crystal & symmetry & functional & remark & result \\
\hline
BaZrN$_2$ & P4/nmm, No. 129 & r2SCAN with spin–orbit coupling & - & carrier concentration n = p in the undoped material at 900 K 1.7e+16 cm⁻³ \\
AgCuGeSe$_3$ & Cc, No. 9 & r2SCAN with spin–orbit coupling & The undoped crystal's own electrons and holes change the coefficient by 10 μV/K or more up to 10¹⁹ per cm³ at 300 K, up to 10²⁰ at 600 K and up to 10²⁰ at 900 K, and the second set's often at heavier doping and lower temperature too. Those values, of which some even have their sign reversed, hang on the gap, and on giving electrons and holes the same relaxation time. r2SCAN usually makes a gap too narrow. HSE06 gives these bands a gap of 0.41 eV & carrier concentration n = p in the undoped material at 300 K 1.6e+18 cm⁻³; carrier concentration n = p in the undoped material at 600 K 1e+19 cm⁻³; carrier concentration n = p in the undoped material at 900 K 3.5e+19 cm⁻³ \\
Ca3C3Se & P-6m2 & r2SCAN with spin–orbit coupling & - & carrier concentration n = p in the undoped material at 900 K 4.3e+16 cm⁻³ \\
LaBiS$_3$ & P2$_1$/m, No. 11 & r2SCAN with spin–orbit coupling & The undoped crystal's own electrons and holes change the coefficient by 10 μV/K or more up to 10¹⁸ per cm³ at 900 K, and the second set's often at heavier doping and lower temperature too. Those values hang on the gap, and on giving electrons and holes the same relaxation time. r2SCAN usually makes a gap too narrow. HSE06 gives these bands a gap of 1.32 eV & carrier concentration n = p in the undoped material at 600 K 5.7e+15 cm⁻³; carrier concentration n = p in the undoped material at 900 K 3e+17 cm⁻³ \\
DyCuSn & P6$_3$mc, No. 186 & HSE06 & - & carrier concentration n = p in the undoped material at 300 K 4.5e+20 cm⁻³; carrier concentration n = p in the undoped material at 600 K 4.7e+20 cm⁻³; carrier concentration n = p in the undoped material at 900 K 5e+20 cm⁻³ \\
Sr$_3$Rh$_8$B$_6$ & Fmmm, No. 69 & HSE06 with spin–orbit coupling & - & carrier concentration n = p in the undoped material at 300 K 1.6e+21 cm⁻³; carrier concentration n = p in the undoped material at 600 K 1.6e+21 cm⁻³; carrier concentration n = p in the undoped material at 900 K 1.8e+21 cm⁻³ \\
PbS$_3$ & P2$_1$/m, No. 11 & HSE06 with spin–orbit coupling & - & carrier concentration n = p in the undoped material at 300 K 7.4e+13 cm⁻³; carrier concentration n = p in the undoped material at 600 K 7.9e+16 cm⁻³; carrier concentration n = p in the undoped material at 900 K 1.2e+18 cm⁻³ \\
TiSn$_2$O$_4$ & P4$_2$/mbc, No. 135 & r2SCAN with spin–orbit coupling & The undoped crystal's own electrons and holes change the coefficient by 10 μV/K or more up to 10¹⁸ per cm³ at 900 K, and the second set's often at heavier doping and lower temperature too. Those values hang on the gap, and on giving electrons and holes the same relaxation time. r2SCAN usually makes a gap too narrow & carrier concentration n = p in the undoped material at 600 K 2.4e+15 cm⁻³; carrier concentration n = p in the undoped material at 900 K 2.5e+17 cm⁻³ \\
SiAsTe$_3$ & R-3, No. 148 & HSE06 with spin–orbit coupling & - & carrier concentration n = p in the undoped material at 600 K 7.4e+15 cm⁻³; carrier concentration n = p in the undoped material at 900 K 3.3e+17 cm⁻³ \\
HgZn2Te3 & Cc & r2SCAN with spin–orbit coupling & The undoped crystal's own electrons and holes change the coefficient by 10 μV/K or more up to 10¹⁸ per cm³ at 900 K, and the second set's often at heavier doping and lower temperature too. Those values hang on the gap, and on giving electrons and holes the same relaxation time. r2SCAN usually makes a gap too narrow. HSE06 gives these bands a gap of 1.14 eV & carrier concentration n = p in the undoped material at 600 K 6.2e+15 cm⁻³; carrier concentration n = p in the undoped material at 900 K 1.4e+17 cm⁻³ \\
Cu2ZnSnTe2Se2 & Fmm2 & HSE06 with spin–orbit coupling & - & carrier concentration n = p in the undoped material at 300 K 7.9e+16 cm⁻³; carrier concentration n = p in the undoped material at 600 K 1.9e+18 cm⁻³; carrier concentration n = p in the undoped material at 900 K 7.8e+18 cm⁻³ \\
Pt$_2$SeS & P-4m2, No. 115 & HSE06 with spin–orbit coupling & - & carrier concentration n = p in the undoped material at 900 K 3.8e+16 cm⁻³ \\